Calculated properties

Q: What does HSE give for ordered Ba0.5Sr0.5O (space group R-3m, #166)?
A: The calculated direct band gap is 4.01 eV, the theoretical density is 5.59 g/cc and the energy relative to competing phases is 23 meV per atom.